DFT results

B2 CoAl, (210)-oriented surface by r2SCAN meta-GGA → vacuum work function 4.33 eV